Formula & Symmetry & Method & Result \\
\hline
Ge6 O1 & No. 162 & DFT-PBEsol & lattice constant a 5.433 Å; lattice constant c 4.654 Å; density 6.307 g/cm³; mean distance to the nearest neighbour 2.304 Å; shortest distance from Ge to its first shell of neighbours 2.304 Å; longest distance from Ge to its first shell of neighbours 2.304 Å \\
Co2 Pr1 Sn9 & No. 191 & DFT-PBE & lattice constant a 9.173 Å; lattice constant c 4.105 Å \\